Simulation summary

Crystal; Space group; Method; Result
ScRuGa; P-62m; WC; N(E) within ~0.2 eV of EF 0.571 states/eV per atom
tetragonal RbAlO2; I-42d, no. 122; GGA-PBEsol; ε(0) 9.6